{"compound": "Cu3PaTe4", "space_group": "P-43m", "method": "HSE06", "calculated least direct gap [eV]": 1.23}
{"compound": "Mn₃CrO₆", "space_group": "C2/m, no. 12", "method": "r²SCAN+U", "calculated least direct gap [eV]": 0.56}
{"compound": "Cs₂Fe₂OCl₆", "space_group": "P-1, no. 2", "method": "r²SCAN+U+rVV10", "calculated least direct gap [eV]": 3.08}
{"compound": "CsCdAuS₂", "space_group": "Cccm, no. 66", "method": "HSE06", "calculated least direct gap [eV]": 3.21}
{"compound": "CuFe₂InTe₄", "space_group": "I-42m, no. 121", "method": "HSE06", "calculated least direct gap [eV]": 1.81}
{"compound": "BaP₂N₄", "space_group": "Ima2, no. 46", "method": "PBE", "calculated least direct gap [eV]": 3.16}
{"compound": "TlAg₂I₃", "space_group": "P-4m2, no. 115", "method": "HSE06", "calculated least direct gap [eV]": 2.71}
{"compound": "PaO₂F", "space_group": "P2₁/c, no. 14", "method": "HSE06", "calculated least direct gap [eV]": 4.87}
{"compound": "CsGaTe₃", "space_group": "P2₁/c, no. 14", "method": "HSE06", "calculated least direct gap [eV]": 2.13}
{"compound": "Li₂Al₂SeSCl₄", "space_group": "P-1, no. 2", "method": "HSE06", "calculated least direct gap [eV]": 4.55}
{"compound": "LiBe2InTe4", "space_group": "I-4", "method": "HSEsol", "calculated least direct gap [eV]": 2.05, "density [g/cm³]": 5.15, "energy above competing phases [meV/atom]": 24}
{"compound": "Sr2MgSi2O7", "space_group": "P21/c", "method": "HSE06", "calculated least direct gap [eV]": 6.28, "density [g/cm³]": 3.71, "energy above competing phases [meV/atom]": 24}